First-principles data

Hf3VO8 in P-4m2; HSE06; largest spin moment on one atom: 1.037 μB
In₂CoS₄ in I4̄; v2-sregTM; largest spin moment on one atom: 2.292 μB
MnBaAs₂O₈ in C2/m; vdW-DF-cx; largest spin moment on one atom: 2.632 μB
gamma-MnS in P63mc; WC (remark: not the ground state; doubtful: differences from other cells or methods may come from unequal k-meshes, smearings or other settings); largest spin moment on one atom: 4.145 μB; magnetocrystalline anisotropy (positive for an easy axis): -0.009 meV/atom; magnetocrystalline anisotropy per volume (positive for an easy axis): -0.071 MJ/m³; orbital moment of the most magnetic element: 0.005 μB [measured: ordered moment 5 μB (wurtzite, for Mn)]
H₄CrO₂Cl₂ in C2/m, up-up-down spin configuration; LDA; largest spin moment on one atom: 3.639 μB; energy relative to the parallel start: -21.23 meV per Cr atom
CrAsS₄, freestanding sheet, with the lattice vectors of CrPS₄; r2SCAN; largest spin moment on one atom: 2.907 μB
CoFeCl₃I in P1; PBEsol; largest spin moment on one atom: 3.390 μB
MnGe₃S₂Te₂ in R3̄m; r2SCAN-L; largest spin moment on one atom: 4.397 μB
NiAuBaF₆ in C2; r2SCAN; largest spin moment on one atom: 1.720 μB
Ti2Cr2FeBi2 in I4/m; PBE; largest spin moment on one atom: 2.080 μB
GaCeO₃ in Pm3̄m; r2SCAN; largest spin moment on one atom: 0.975 μB
Ag2CoSnS4 in I-4, +1% biaxial strain in the (001) plane; PBEsol; largest spin moment on one atom: 1.918 μB; energy relative to the unstrained cell: 0.748 meV/atom; mean in-plane stress, positive in tension: 0.560 GPa
SnCr₂MnO₆ in R3; TPSS; largest spin moment on one atom: 4.348 μB
Fe₂BaAs₄O₁₄ in C2/c, with the lattice vectors of BaFe₂P₄O₁₄; HSE06; largest spin moment on one atom: 4.196 μB
Fe in Fm3̄m, uniaxial strain ε = +1.5% along [111]; PBEsol+SOC (remark: doubtful); largest spin moment on one atom: 0.440 μB [measured: unstrained Fe (γ (fcc)): ordered moment 0.7 μB (for Fe, precipitates in fcc copper, 1.5-4.6 K, neutron diffraction)]
Co₅Te₈ in C2/m; PBEsol (remark: doubtful); largest spin moment on one atom: 0.687 μB